Calculated properties

| Compound | Space group | System | Method | Result |
|---|---|---|---|---|
| Al3As2Sb | Cm, monoclinic | - | PBEsol | lattice constant a 7.150 angstrom; unit-cell edge length b 12.39 angstrom; unit cell dimension c 4.129 angstrom |
| GaInN2 | P3m1, trigonal | mercury on the gallium site (HgGa), 1 of 9 replaced | PBEsol | lattice constant a 3.381 angstrom; unit cell dimension c 5.522 angstrom; mean distance between the dopant and its 4 nearest neighbours 2.282 angstrom; ΔV_atom/V_atom 2.037 % |